Simulation summary

compound & symmetry & system & method & remark & result \\
\hline
NH(a) + O(a) → OH(a) + N(a) on Co(0001) & - & - & harmonic transition-state theory on rev-vdW-DF2 & this method missed its lab check on barriers & 200 °C forward rate constant per site at unit coverages, log10(k/s⁻¹) -0.5; 300 °C forward rate constant per site at unit coverages, log10(k/s⁻¹) 1.9; 400 °C forward rate constant per site at unit coverages, log10(k/s⁻¹) 3.6; log₁₀(k_−1/s⁻¹), reverse step, per site with θ = 1 for each reacting adsorbate, T = 300 °C 4.8 \\
amorphous InGaZnO4 of low density (5.24 g/cm³) & - & Zn atom (bonded to 4 O at 1.93 to 1.98 Å), defect-free, quenched sample 8 & HSE06 on r²SCAN geometries & such values missed their lab check; a learned potential made the glass & C_Q (e²qQ/h) of ⁶⁷Zn 22.4 MHz \\
elemental silicon & Fd$\bar{3}$m & iron interstitial at the Lomer edge dislocation, Burgers vector 1/2⟨110⟩, line along ⟨110⟩, glide plane (001), core structure: 5/7 ring, one defect per 15.4 Å of line & r²SCAN & not checked against measurements; the crystal between the cell's cores is strongly sheared & charge transition level ε(+1/0) in the bulk, relative to the VBM 0.15 eV \\
anatase TiO$_{2}$ co-doped with 1 Y substituting for Ti and 1 interstitial H per 16 formula units & - & most favorable arrangement found, cell and ions relaxed, space group Pm, axes referred to ideal anatase, a ≤ b & PBEsol & the same calculation in r2SCAN+rVV10 missed its lab check & a-axis soft-mode frequency 236 cm-1; b-axis soft-mode frequency 244 cm-1; polar soft-mode frequency ω$_{SM}$ along c 271 cm-1; fraction of the a-axis ionic permittivity due to the soft mode 0.51; soft-mode fraction of the ionic dielectric tensor component ε$_{ion}$,bb 0.30; ratio of the soft-mode dielectric strength to the ionic permittivity along c 0.18 \\
In-Ga-Zn oxide (amorphous, 5:1:3 metal atomic ratio) & - & O atom (bonded to 2 In and 2 Zn; 3.59 Å from the defect) (the higher in coupling of 2 such) at interstitial H (charge +1; as a hydroxyl; nearest metals Zn at 2.6 Å, In at 2.8 Å, Zn at 2.8 Å, In at 2.9 Å and Ga at 3.0 Å) & r²SCAN & such values missed their lab check; a learned potential made the glass; includes a lasting rearrangement of the glass; the sign means little, as η is near 1 & ¹⁷O NMR quadrupolar coupling parameter C_Q 2.46 MHz; quadrupolar asymmetry parameter η$_{Q}$ 0.90 \\
an isolated pair of neutral Na and Ba atoms & - & lowest electronic state found, relative to the separate atoms & scalar-relativistic ωB97M-V & not checked against measurements & interaction energy ΔE$_{int}$ at 0.2 Å 10679.5 eV; interaction energy ΔE$_{int}$ at 0.25 Å 6584.3 eV; interaction energy ΔE$_{int}$ at 0.3 Å 4379.3 eV; interaction energy ΔE$_{int}$ at 0.35 Å 3038.0 eV; interaction energy ΔE$_{int}$ at 0.4 Å 2145.5 eV; interaction energy ΔE$_{int}$ at 0.45 Å 1552.1 eV \\
indium gallium oxide (amorphous, 1 In per 5 Ga) & - & Ga atom (bonded to 4 O; 3.49 Å from the defect) at interstitial H (charge -1; as H on metal; nearest metals Ga at 1.7 Å, In at 2.0 Å, Ga at 3.1 Å, Ga at 3.2 Å and Ga at 3.2 Å) & HSE06 on r²SCAN geometries & such values missed their lab check; a learned potential made the glass; usually not the lowest form at this charge; includes a lasting rearrangement of the glass & ⁷¹Ga quadrupolar coupling constant C_Q 28.6 MHz \\
wurtzite GaN alloyed with Sc at 25% of the cation sites & - & fully relaxed Ga$_{36}$Sc$_{12}$N$_{48}$ supercell, one special quasi-random structure & r²SCAN & the same calculation in r2SCAN+rVV10 missed its lab check & ε∞ (E ⊥ c) 5.66; ion-clamped dielectric constant parallel to c 5.82 \\
Ru-site Cu at the commensurate RuAl(110)/TiN(111) heterointerface, Ti-terminated on the TiN side & - & 1 solute per 1.64 nm², 13:21 surface unit cell match, twist angle 11.3°, TiN strain 1.7% and -1.2% & PBEsol & not checked against measurements; an idealized interface, with no sites tried inside the TiN & lowest segregation energy, referenced to a substitutional site in bulk RuAl (negative values favour segregation) -0.01 eV \\
gaseous PbO2 & - & name: lead dioxide & ωB97X-D3(BJ) & - & harmonic vibrational frequency of mode 1 of 4 (ascending order) 161 cm-1; harmonic vibrational frequency of mode 2 of 4 (ascending order) 167 cm-1; harmonic vibrational frequency of mode 3 of 4 (ascending order) 759 cm-1; harmonic vibrational frequency of mode 4 of 4 (ascending order) 837 cm-1 \\
monoclinic HfO2 & P21/c & Sr on Hf's site, net spin 0 μB at charge 0 and 1 μB at charge -1, in a metastable form at charge -1 & HSE06 & one charge is never the lowest (negative U); the carrier changes its orbital on the way; one vibration describes it poorly; the host also self-traps holes; from an extrapolated curve; such barriers missed their lab check, and real ones can be far lower & classical hole trapping barrier from configuration-coordinate potential energy curves, defect charge -1 before capture 0.66 eV; E$_{b}$ (Marcus), hole capture, q = -1 0.21 eV \\
clean W(110) & - & reaction MoOCl4 → MoOCl3* + Cl* at a full inhibitor layer of butanal (bound by butanal → C4H7O* + ½ H2; 4.0 per nm²), in-plane cell area 1.48 nm², pressure of the gas 10 Pa & transition-state theory on optB88-vdW//r²SCAN+rVV10 & not checked against measurements; a product has no bond to the surface, and might desorb; from a constrained structure, not a true saddle; the adsorbed precursor is ionized, so this holds only at about one per cell; the inhibitors move aside, over an unknown barrier; the product can fall back, so it assumes a further step that takes 1 s; the top may be a constrained point on the way into the layer; with estimated vibrations & log10 of the net turnover frequency in s⁻¹ at 250 °C, neglecting competing reactions 0.9; log10 of the net turnover frequency in s⁻¹ at 400 °C, neglecting competing reactions -2.4; log10 of the net turnover frequency in s⁻¹ at 550 °C, neglecting competing reactions -4.5 \\